First-principles data

Calculations on tetragonal FrRbTl₂Cl₈ in I4̄, #82 with HSE yield a computed minimum direct band gap of 3.84 eV, a computed E_gap with SO coupling of 3.79 eV and a computed spin-orbit-corrected direct band-gap energy of 3.79 eV.
Calculations on monoclinic TlSbO₂ in C2/c, #15 with HSE yield a computed minimum direct band gap of 2.91 eV, a computed E_gap with SO coupling of 1.73 eV and a computed spin-orbit-corrected direct band-gap energy of 2.86 eV.
With r2SCAN+rVV10, we obtain for rhombohedral SrTeCl₆ in R3̄, #148 a computed minimum direct band gap of 3.20 eV and a computed E_gap with SO coupling of 2.94 eV.
With HSE, we obtain for MnO2 in P63mc a computed minimum direct band gap of 3.46 eV. In experiments on MnO2 (pyrolusite, P42/mnm), the band gap is 0.25 eV.
With HSE, we obtain for tetragonal Cs₂YbCdBi₂ in P4̄m2, #115 a computed minimum direct band gap of 0.86 eV, a computed E_gap with SO coupling of 0.37 eV and a computed spin-orbit-corrected direct band-gap energy of 0.46 eV.
With HSE, we obtain for monoclinic YbMnF₇ in P2₁, #4 a computed minimum direct band gap of 4.76 eV.
Calculations on PtSe2 in R-3m with HSE yield a computed minimum direct band gap of 1.37 eV, a computed E_gap with SO coupling of 0.76 eV and a computed spin-orbit-corrected direct band-gap energy of 1.34 eV. Experimentally, PtSe2 (1T, P-3m1) has a band gap of 0.62 eV (film, bilayer, scanning tunneling spectroscopy).
Calculations on tetragonal Na₂H₂S in I4/mmm, #139 with r²SCAN yield a computed minimum direct band gap of 4.36 eV.
Calculations on trigonal Cs₃Hg₂CdCl₉ in P3̄m1, #164 with r2SCAN+rVV10 yield a computed minimum direct band gap of 1.04 eV and a computed E_gap with SO coupling of 0.55 eV.
With HSE, we obtain for orthorhombic K₃CeP₂ in Ibam, #72 a computed minimum direct band gap of 1.90 eV.
With HSE, we obtain for rhombohedral CsTl₂Mn₃Cl₉ in R3̄m, #166 a computed minimum direct band gap of 4.69 eV and a computed E_gap with SO coupling of 4.32 eV.
Calculations on monoclinic K₂UCl₈ in C2/m, #12 with HSE yield a computed minimum direct band gap of 1.51 eV, a computed E_gap with SO coupling of 1.24 eV and a computed spin-orbit-corrected direct band-gap energy of 1.27 eV.